Formula, Symmetry, Theory, Result
double perovskite La2NiIrO6, -, r2SCAN+U, enthalpy of formation -2.49 eV/atom
Y2CS, "P63/mmc, no. 194", evGW0, calculated energy band gap 0.79 eV
BiTe2, "C2/m, no. 12", r2SCAN+rVV10, enthalpy of formation -0.18 eV/atom
Dy6MgSc2HfS14, "Pm, no. 6", "r2SCAN+rVV10, from the Fermi surface", directionally averaged Drude plasma energy 1.87 eV